Computed values

formula  symmetry  method  energy of formation [eV per atom]
Be2HgZnTe4  Cm  PBEsol  -0.25